formula  space group  functional  remark  result
ZrTiO4  P21/m, monoclinic  PBE  -  mean atomic volume 11 Å^3/atom
Sc3GaO6  R-3, rhombohedral  LDA  doubtful: it includes the strain energy of another functional's geometry  formation energy referenced to the R-3 phases of Sc2O3 and Ga2O3 20.13 meV/atom